Relaxed structures from a DFT study of the gas-phase addition W((CH3)3CN)2(N(CH3)2)2 + H2 → WH((CH3)3CNH)((CH3)3CN)(N(CH3)2)2

They can include metastable forms and fragments. Learned potentials proposed many of the starting structures.

A free molecule (12 C, 32 H, 4 N and 1 W atoms, singlet), relaxed in ωB97X-D3(BJ):
49
pbc="F F F"
W 0.047 -0.417 0.569
C -1.374 -0.991 -3.574
H -2.249 -0.869 -4.232
H -0.555 -0.375 -3.981
H -1.064 -2.049 -3.611
C -1.702 -0.572 -2.133
C -2.125 0.904 -2.123
H -2.352 1.23 -1.098
H -1.309 1.535 -2.51
H -3.019 1.066 -2.748
C -2.845 -1.453 -1.609
H -3.749 -1.337 -2.229
H -2.545 -2.513 -1.624
H -3.098 -1.182 -0.574
N -0.489 -0.773 -1.322
H 0.294 -1 -1.919
C 1.963 2.966 1.754
H 2.817 2.277 1.838
H 1.409 2.947 2.706
H 2.351 3.985 1.597
C 1.048 2.548 0.595
C 1.826 2.533 -0.728
H 1.171 2.196 -1.546
H 2.209 3.537 -0.97
H 2.678 1.838 -0.662
C -0.16 3.489 0.496
H -0.82 3.174 -0.326
H 0.168 4.525 0.312
H -0.741 3.464 1.431
N 0.565 1.211 0.852
C -0.962 -2.464 2.336
H -0.757 -2.968 1.376
H -2.057 -2.46 2.487
H -0.502 -3.075 3.135
N -0.412 -1.12 2.331
C -0.674 -0.386 3.551
H -1.761 -0.256 3.717
H -0.21 0.607 3.498
H -0.261 -0.926 4.424
C 2.851 -1.325 0.769
H 3.67 -1.159 0.041
H 3.152 -2.165 1.427
H 2.769 -0.427 1.398
N 1.592 -1.605 0.099
C 1.69 -2.772 -0.749
H 2.017 -3.657 -0.169
H 0.717 -3.007 -1.201
H 2.428 -2.63 -1.564
H -1.639 -0.101 0.464
